Q: What does r2SCAN+rVV10 give for GaPSe<sub>4</sub> (space group I-4, no. 82)?
A: The rms atomic displacement of gallium per Cartesian direction at 0 K is 0.045 Å, the rms atomic displacement of phosphorus per Cartesian direction at 0 K is 0.047 Å and the rms atomic displacement of selenium per Cartesian direction at 0 K is 0.047 Å.

Q: What does HSE06 with spin–orbit coupling give for IrSiTa (space group Pnma, no. 62)?
A: The intrinsic thermopower at 300 K is -3 μV K⁻¹, the intrinsic thermopower at 600 K is -6 μV K⁻¹ and the intrinsic thermopower at 900 K is -8 μV K⁻¹.